DFT results

4H-carborundum (space group P63mc, No. 186), O-S pair (O_{C}–S_{C}), 4H polytype, charge +2, C1 symmetry
functional: RPBE at r2SCAN's lattice
mean O–Si distance (defect O to 2 Si neighbours): 1.764 Å

amorphous Si3N4 with 4.3 NH2 and 4.3 NH per nm², (ethylcyclopentadienyl)(pyrrolyl)ruthenium adsorbed, 1.16 nm² cell
functional: transition-state theory on r2SCAN+rVV10
remark: not checked against measurements; one patch of a glass that a learned potential made; the slab has a lower form
Arrhenius parameter Ea of molecular desorption at 250 °C: 0.82 eV
base-10 logarithm of the Arrhenius A factor for non-dissociative desorption in s⁻¹ at 250 °C: 17.9
log10 of the rate coefficient for molecular desorption in s⁻¹ at 150 °C: 8.1
log10 of the rate coefficient for molecular desorption in s⁻¹ at 250 °C: 10.0
log10 of the rate coefficient for molecular desorption in s⁻¹ at 350 °C: 11.3
log10 of the rate coefficient for molecular desorption in s⁻¹ at 450 °C: 12.1

electron-impact production of F⁺ from gaseous MnF with neutral Mn and 2 free electrons in the final state
functional: r2SCAN-D4//ωB97X-D3(BJ)
remark: not checked against measurements
minimum energy thermochemically required for the reaction at 0 K: 22.69 eV

WSi2 (space group I4/mmm), free-standing 0.45 nm thick (110) film, 2 atomic layers
functional: r2SCAN
separation of atomic planes 1 and 2 from the top after relaxation: 2.277 Å

amorphous indium gallium oxide with an atomic In:Ga ratio of 1:2, O atom (bonded to 2 In and 2 Ga; 3.18 Å from the defect) at an O vacancy holding one H (charge +1; as H on metal; the missing O was bonded to 1 In and 3 Ga; nearest metals Ga at 2.1 Å, Ga at 2.1 Å, In at 2.2 Å, Ga at 2.4 Å and Ga at 3.2 Å)
functional: LAK on r2SCAN geometries
remark: such values missed their lab check; a learned potential made the glass
¹⁷O quadrupolar coupling constant C_Q: 2.62 MHz

decomposition of surface-bound CCCHCHCCHO to surface-bound CCCHCHCCO and hydrogen adatom on Mo(111)
functional: rev-vdW-DF2
remark: not checked against measurements
reaction energy with each species adsorbed separately: -0.57 eV

Si–O bond cleavage in Si(OH)3-OSi(OH)F2 (a cluster model of SiO2) by F⁻ in aqueous solution, 3 further explicit waters, etchant at 1 mol/L, associative path
functional: r2SCAN-D4/SMD//B3LYP-D4
remark: this method missed its lab check; the change with temperature is unreliable
log₁₀(k_TST/s⁻¹) per bond (80 °C, [etchant] = 1 M): 6.6

amorphous phase of In-Ga-Zn-O with 1:1:4 cation stoichiometry, Ga atom (neighbours O at 1.83, 1.86 and 1.92 Å; H at 1.56 Å; nearest metal Zn at 2.85 Å; 1.56 Å from the defect) at interstitial H (charge -1; as H on metal; nearest metals Ga at 1.6 Å, Zn at 2.6 Å, Zn at 2.9 Å, Zn at 3.0 Å and Zn at 3.0 Å)
functional: LAK ΔSCF on r2SCAN geometries
remark: not checked against measurements; a learned potential made the glass; usually not the lowest form at this charge; without the cell's charged background, about 0.2 eV higher per unit of positive charge
Ga 2p core-level binding energy shift relative to the Ga average in the defect-free film: -0.08 eV

surface reaction CHCCHCCH_ads → CHCCHCC_ads + H_ads on CoAl(110), Al/Co termination
functional: harmonic transition-state theory on rev-vdW-DF2
remark: this method missed its lab check on barriers
log10 of the forward rate constant in s⁻¹ at 200 °C: 5.5
log10 of the forward rate constant in s⁻¹ at 300 °C: 6.9
log10 of the forward rate constant in s⁻¹ at 400 °C: 7.9
log10 of the backward rate constant in site⁻¹ s⁻¹ at 300 °C and unit coverages: 5.3

gas-phase reaction Ga(acnac)3 → Ga(acnac)2 + acnac, acnac: 4-methylamino-3-penten-2-onato
functional: r2SCAN-D4//PBE0-D3(BJ)
remark: not checked against measurements; the program warned about an electronic state
bond strength as the dissociation enthalpy at T = 298 K: 333.2 kJ mol⁻¹

monoclinic hafnium zirconate (HfZrO4) (space group Pc, No. 7), Si-on-Hf substitution, polar orthorhombic phase, Hf and Zr in alternate (001) planes, charge -1, spin 1/2, about C1 symmetry
functional: r2SCAN on HSE06 geometries
net unpaired spin on all hafnium atoms combined: 0.02 electrons
net unpaired spin on all oxygen atoms combined: 0.33 electrons
net unpaired spin on all silicon atoms combined: 0.60 electrons
net unpaired spin on all zirconium atoms combined: 0.04 electrons

amorphous phase of In-Ga-Zn-O with 4:2:3 cation stoichiometry, Zn atom (bonded to 4 O; to 5 O without the defect; 3.41 Å from the defect) at an O vacancy (charge +2; the missing O was bonded to 2 In and 1 Zn; nearest metals Zn at 2.0 Å, In at 2.4 Å, In at 2.6 Å, In at 3.1 Å and Zn at 3.1 Å)
functional: r2SCAN
remark: not checked against measurements; a learned potential made the glass; without the cell's charged background, about 0.2 eV higher per unit of positive charge; with the core hole its sign may differ
Zn 1s BE shift (initial state only) vs. mean Zn BE of the defect-free film: 0.50 eV
ΔEB(Zn 1s, initial state) with respect to the same site in the defect-free cell: 0.11 eV

amorphous gallium zinc oxide with an atomic Ga:Zn ratio of 5:1, O atom (bonded to 3 Ga; 3.56 Å from the defect) at an O vacancy (charge +2; the missing O was bonded to 4 Ga; nearest metals Ga at 1.9 Å, Ga at 2.1 Å, Ga at 2.2 Å, Ga at 2.4 Å and Ga at 3.6 Å)
functional: LAK on r2SCAN geometries
remark: such values missed their lab check; a learned potential made the glass
¹⁷O quadrupolar coupling constant C_Q: 5.07 MHz

Bi_3 on clean distorted-cubic TaN(100), lowest flat-lying form
functional: PBEsol
remark: a soft, vacancy-free slab, unlike the real crystal
shortest Bi-Bi distance in the cluster: 2.95 Å
min. distance to a surface tantalum atom: 2.96 Å
total Bader charge of the cluster: -0.48 e
Hirshfeld net spin population N↑ − N↓ of the cluster: 0.0 Bohr magnetons
cluster–support adhesion energy, E_adh (gas-phase cluster fixed in the adsorbed geometry as reference, positive for binding): 4.55 eV

anatase titanium(IV) oxide, Al interstitial, with the pure elements as reservoirs
functional: HSE06
remark: a lower state may be missing; not checked against measurements
midgap formation energy: -7.31 eV
most stable charge state with the Fermi level at midgap: 3 e
energy of formation for net charge +3 with the electron chemical potential at the VBM: -12.84 eV

loss of one H atom from adsorbed SiH2CH2CHCH2 to the surface, forming SiHCH2CHCH2* and H*, on Si-terminated NiSi2(111)
functional: r2SCAN+rVV10//rev-vdW-DF2
remark: not checked against measurements
reaction energy with each species adsorbed separately: -0.31 eV